With HSE06, we obtain for Sr2MnWO6 [I4/m] (remark: not the ground state) a calculated band gap of 2.44 eV.

With vdW-DF3-opt1, we obtain for YNiB2 [Amm2, orthorhombic] a density of states within about 0.2 eV of the Fermi level of 0.658 states/eV per atom and a mean Fermi velocity of 2.620 10⁵ m/s.

Calculations on Cd4STe3 [Pmn21, orthorhombic] with LDA yield a calculated band gap of 0.46 eV.

With PBEsol, we obtain for HfPd3Zn2 [P4/mmm, tetragonal] (lattice fixed to that of NbPd3Zn2) a resistivity at 300 K of 10.8 μΩ cm.